Computed values

We ran DFT-r2SCAN on Y₃Mg₃CuAgAl (P6̄, No. 174) and found that its 400–700 nm absorption cross section per volume of a sphere in water in the small-particle limit is 25 μm²/μm³ and its 700–1350 nm absorption cross section per volume of a sphere in water in the small-particle limit is 5.4 μm²/μm³.